Crystal; Symmetry; Method; Shortest interatomic distance [Å]
Sr3Au4Al2; C2/m; r2SCAN; 2.578